1. InGaZnO4 with an amorphous structure, O atom (bonded to 3 In and 1 Zn; 2.81 Å from the defect) at an O vacancy holding two H (charge 0; as two H on metals; the missing O was bonded to 3 In and 1 Zn; nearest metals In at 1.8 Å, Zn at 2.0 Å, In at 2.2 Å, In at 2.6 Å and Ga at 3.5 Å): r2SCAN (remark: such values missed their lab check; a learned potential made the glass; includes a lasting rearrangement of the glass; the sign means little, as η is near 1) ¹⁷O C_Q 2.26 MHz, EFG tensor asymmetry 0.98